DFT results

Task: estimate the PET-MAD result for the Co4MgTi3 (0001) surface (R-3m).
Answer: non-dissociative N2 adsorption energy for structures optimised and evaluated with a machine-learning interatomic potential -0.67 eV

Task: estimate the PET-MAD result for the B6Co23 (1 1 1) surface (Fm-3m).
Answer: non-dissociative N2 adsorption energy for structures optimised and evaluated with a machine-learning interatomic potential -1.07 eV